Simulation summary

1. clean (0001) surface of AlN with aluminum adatoms in a 2×2 pattern, neutral Sb atom on N's site, lateral cell size 1.00 nm²: RPBE//r²SCAN+rVV10 (remark: r2SCAN+rVV10 missed its lab check; includes a rearrangement of the surface) segregation energy from the sixth atomic layer to the second atomic layer (negative if favourable) -8.60 eV, segregation energy from the sixth atomic layer to the fourth atomic layer (negative if favourable) -1.12 eV
2. clean (2×2)-reconstructed InAs(111)B surface, neutral Si atom on In's site, lateral cell area of 1.92 nm²: rev-vdW-DF2//r²SCAN+rVV10 (remark: r2SCAN+rVV10 missed its lab check) 6th-to-2nd-layer segregation energy, negative when segregation is favoured -0.29 eV, layer-6-to-layer-4 segregation energy, negative values favour segregation 0.12 eV